DFT results

Task: estimate the DFT (LDA) result for CuAgCd2Ga2Se6 in P1 (remark: doubtful: it includes the strain energy of another functional's geometry).
Answer: excess enthalpy over a mechanical mixture of Cm AgCdGaSe3 and Cm CuCdGaSe3 3.389 meV/atom